Crystal  Symmetry  Method  Calculated band gap [eV]
ordered SnS1.5Se0.5  P-1  DD-RSH-CAM  2.0